Simulation summary

formula; symmetry; case; method; remark; result; expt.
copper aluminum fluoride (CuAlF₆); #147; -2.4% biaxial strain in the (0001) plane; DFT (PBEsol); doubtful; "a 4.777 Å; unit-cell parameter c 13.06 Å; ρ 3.949 g/cm³; average nearest-neighbour interatomic distance 1.847 Å; minimum first-shell distance around Cu 1.890 Å; longest Cu–neighbour distance in the first coordination sphere 1.907 Å"; -
SnMgP₂O₈; #12; +0.5% biaxial strain in the (010) plane; DFT (r2SCAN); -; "a 7.948 Å; b 5.249 Å; unit-cell parameter c 6.572 Å; ρ 4.034 g/cm³; average nearest-neighbour interatomic distance 1.604 Å; minimum first-shell distance around Mg 1.960 Å"; -
Sn₂TaSSe₅; #156; -; rev-vdW-DF2; -; "a 3.706 Å; unit-cell parameter c 18.33 Å; ρ 6.436 g/cm³; average nearest-neighbour interatomic distance 2.664 Å"; -
indium sulfide (InS); #139; -; hybrid DFT (HSE06); -; "a 3.983 Å; unit-cell parameter c 11.21 Å; ρ 5.487 g/cm³; average nearest-neighbour interatomic distance 2.506 Å"; InS (Pnnm): density 5.18 g/cm³
Ga₅In₂P₃As₄; #160; at 3 GPa; DFT (r2SCAN); -; "a 3.977 Å; unit-cell parameter c 68.56 Å; ρ 5.149 g/cm³; average nearest-neighbour interatomic distance 2.413 Å; average of the 4 shortest interatomic distances from the Ga site 2.412 Å"; -
La8Ga6AlTl; Fmm2; -; DFT (PBEsol); -; "a 8.459 Å; b 9.038 Å; unit-cell parameter c 22.94 Å; ρ 6.670 g/cm³; average nearest-neighbour interatomic distance 2.907 Å"; -
SrSbVO₅; #2; -3% biaxial strain in the (100) plane; hybrid DFT (HSE06); -; "a 5.918 Å; b 6.877 Å; unit-cell parameter c 7.097 Å; ρ 4.556 g/cm³; average nearest-neighbour interatomic distance 1.872 Å; minimum first-shell distance around V 1.656 Å"; -
nickel gallium sulfide (Ni₂GaS₃); #9; -; DFT (r2SCAN); -; "a 6.334 Å; b 10.88 Å; unit-cell parameter c 6.264 Å; ρ 4.629 g/cm³; average nearest-neighbour interatomic distance 2.198 Å; angle β between the conventional lattice vectors a and c 109.7 deg"; -